First-principles data

[r2SCAN] Fe5CoPd2Ni2 (P4/mmm), +2% biaxial strain in the (001) plane: net moment = 1.96 μB per atom
[GLLB-SC] MgZn5Se2Te4 (P3m1), +2.4% biaxial strain in the (0001) plane, other dimensions held: mean electron mass = 0.13 electron masses
[r2SCAN+D3(BJ)] Ti4ZrSe10 (P-3m1), +2.25% shear strain between [1-100] and [11-20]: mean distance to the nearest neighbour = 2.568 Å, shortest distance from Ti to its first shell of neighbours = 2.547 Å, longest distance from Ti to its first shell of neighbours = 2.571 Å
[PBEsol] Ba2Pd3P3 (No. 71), fixed Ba2Pd3As3 cell: density of states within about 0.4 eV of the Fermi level = 0.414 states/eV per atom